Compound, Case, Functional, Remark, Result
the reaction CH3NC* → CH2NC* + H* on Mo(111), -, rev-vdW-DF2, not checked against measurements, reaction energy with each species adsorbed separately -0.07 eV
the reaction Ir(CH2CCH2)* → Ir* + CH2CCH2* on Ir(111), -, RPBE//rev-vdW-DF2, this method puts whole depositions too far uphill, reaction energy with each species adsorbed separately 0.26 eV
"Ge(100)-(2×1), with one F on each dimer atom", "etch step (*Ge)GeF3 + HF(g) → *GeH + GeF4(g) (HF breaking the last Ge-Ge back bond; once the site has reacted with 2 F2), 1.28 nm² cell", HSE06-D3(BJ)//r²SCAN+rVV10, not checked against measurements; may include the relief of strain in an etched pit, ΔE (separated reactants → separated products) 0.31 eV
dissociation of adsorbed Rh(cyclo[CCHCHCHCH])(CO)2 into Rh(CO)2* and cyclo[CCHCHCHCH]* on Rh(211), -, RPBE//rev-vdW-DF2, this method puts whole depositions too far uphill, reaction energy with each species adsorbed separately -0.02 eV
"amorphous SiO2 with 4.1 OH per nm², carrying the product of O-H* + Mo(C6H6)2 → O-Mo(C6H6)(C6H6·H)*", "reaction Mo(C6H6)(C6H6·H)* + H2 → MoH(C6H6)* + C6H6·H2, surface cell area 1.45 nm²", HSE06-D3(BJ)//r²SCAN+rVV10, not checked against measurements; one patch of a glass that a learned potential made; the precursor's own reaction is doubtful; the slab has a lower form, "reaction energy before product desorption, relative to the separated reactants 0.08 eV; ΔE_rxn (separated reactants → separated products) 1.45 eV; E_des of the gaseous product 1.36 eV"
dissociation of adsorbed SiHI2 into adsorbed SiI2 and adsorbed H on the Ru/Si-terminated (110) surface of CsCl-type RuSi, -, rev-vdW-DF2, not checked against measurements, reaction energy with each species adsorbed separately 0.46 eV
clean Si(111)-2×2 with adatoms, "reaction NH3(g) → NH2* + H* (dissociative adsorption; NH2 goes to the Si adatom and H to the Si rest atom) at an adatom and the nearest rest atom (bare Si and bare Si), cell area 1.54 nm²", RPBE//r²SCAN+rVV10, not checked against measurements, product energy relative to the isolated reactants -1.60 eV
bond scission of adsorbed CHCHCCH2O that gives CHCHCCHO* and H* on ruthenium (10-15), -, r²SCAN+rVV10//rev-vdW-DF2, not checked against measurements, reaction energy with each species adsorbed separately -0.51 eV
amorphous Al2O3 film surface with an areal OH density of 7.2/nm², "reaction O-H* + MoCl5 → O-MoCl4* + HCl at a full inhibitor layer of CF3C2H4SH (bound by CF3C2H4SH + OH* → C3H4SF3* + H2O; 2.7 per nm²), less one molecule per cell,, surface cell area 1.11 nm²", optB88-vdW//r²SCAN+rVV10, not checked against measurements; one patch of a glass that a learned potential made; the slab has a lower form, "reaction energy before product desorption, relative to the separated reactants -1.10 eV; ΔE_rxn (separated reactants → separated products) -0.68 eV"
bond scission of adsorbed CNH2 that gives CNH* and H* on tungsten (110), -, optB88-vdW//rev-vdW-DF2, not checked against measurements, reaction energy with each species adsorbed separately -0.51 eV
CH2CHCHCH2(ads) → CH2CHCHCH(ads) + H(ads) on Si-terminated tetragonal MoSi2(112), -, RPBE//rev-vdW-DF2, not checked against measurements, reaction energy with each species adsorbed separately 0.41 eV
cyclo[CH2CH2CH2CH2CH]* → cyclo[CH2CH2CH2CHCH]* + H* on the Al-terminated (100) surface of RuAl, -, RPBE//rev-vdW-DF2, not checked against measurements, reaction energy with each species adsorbed separately 0.40 eV
Hf(N(CH3)2)2* → Hf(N(CH3)2)* + N(CH3)2* on the Hf/N-terminated HfN(100) surface, -, r²SCAN+rVV10//rev-vdW-DF2, this method puts whole depositions too far uphill; the program warned about an electronic state, reaction energy with each species adsorbed separately 1.23 eV
"O-covered TiN(111) (1 ML O in the sites the next N layer would occupy), 1/3 of the O carrying H", "reaction O-H* + HfCl4 → O-HfCl3* + HCl at a full inhibitor layer of trimethoxy(propyl)silane (bound by Si(nPr)(OMe)3 + H* → SiC5H13O2* + CH4O; 1.8 per nm²), surface cell area 1.62 nm²", r²SCAN+rVV10, not checked against measurements; other bonds change too, "reaction energy before product desorption, relative to the separated reactants -0.29 eV"
SiH2I(a) → SiHI(a) + H(a) on the Si-terminated (110) face of Mo5Si3, -, r²SCAN+rVV10//rev-vdW-DF2, not checked against measurements, reaction energy with each species adsorbed separately -0.10 eV
surface reaction CH2NH(ads) → CH2(ads) + NH(ads) on Mo/N-terminated β-Mo2N(001), -, RPBE//rev-vdW-DF2, not checked against measurements, reaction energy with each species adsorbed separately -0.25 eV
bond scission of adsorbed CH3N(CH)CHCN(CH2)CH3 that gives CH3N(C)CHCN(CH2)CH3* and H* on cobalt (0001), -, rev-vdW-DF2, not checked against measurements, reaction energy with each species adsorbed separately -0.29 eV
CH3C(CH2)CH3(a) → CH3C(CH)CH3(a) + H(a) on the Si-terminated (10-12) face of TaSi2, -, rev-vdW-DF2, not checked against measurements, reaction energy with each species adsorbed separately -0.16 eV
the reaction AlBrCl* → AlBr* + Cl* on Al-terminated Al3Ta(110), -, optB88-vdW//rev-vdW-DF2, this method puts whole depositions too far uphill; the surface itself rearranges, reaction energy with each species adsorbed separately 0.47 eV
splitting of CHCHCHCHCHC* into CHCHCHCHC* and CH* on Al-terminated γ-TiAl(110), -, rev-vdW-DF2, not checked against measurements, reaction energy with each species adsorbed separately -0.81 eV
conversion of adsorbed CH3NCH2O and adsorbed oxygen into adsorbed CH3NCHO and adsorbed OH on Cu(111), -, RPBE//rev-vdW-DF2, not checked against measurements, reaction energy with each species adsorbed separately -1.55 eV
"Si0.5Ge0.5(100)-(2×1), with one H on each dimer atom", "reaction Ge-H* + SiH2Cl2 → Ge-SiH2Cl* + HCl, 1.22 nm² cell", ωB97M-V//r²SCAN+rVV10, not checked against measurements; one random arrangement of the alloy, "reaction energy before product desorption, relative to the separated reactants 0.28 eV; ΔE_rxn (separated reactants → separated products) 0.50 eV; E_des of the gaseous product 0.23 eV"
hydrogenated a-SiCN containing 39 atom % H (Si36N22C28H54 supercell), "reaction Si-H + HBr → Si-Br + H2 of one molecule with one Si-H bond, attack at Si bearing 1 H, 1 N and 2 C, leaving H attached to 1 Si, at one 1.5 Å bond selected for a low-energy TS", r²SCAN+rVV10, this method missed its lab check on reaction energies; the glass is a bond-switching model, "final-state energy relative to the free reactant molecule and pristine glass (by-product in the gas phase, negative if exoergic) -1.08 eV"
amidinate ligand loss Al(Me-amd)(C2H5)* → Al(C2H5)* + Me-amd* on mixed Al/Ni-terminated NiAl(110), "Me-amd: N,N'-dimethylacetamidinate", r²SCAN+rVV10//rev-vdW-DF2, this method puts whole depositions too far uphill, reaction energy with each species adsorbed separately 0.40 eV